We ran r²SCAN+rVV10 with HSE06 band edges on a Ni_Mg center in ordered Mg₀.₂₅Cd₀.₇₅Se in P4̄3m (at the chemical potential limit most favorable to the defect) and found that its formation energy with Fermi level in mid gap is 0.63 eV.
When N on Se's site in Sr4SeS3 in C2/m (in the growth that favours it most) is calculated with r²SCAN+rVV10 with HSE06 band edges, the formation energy with Fermi level in mid gap is 1.46 eV.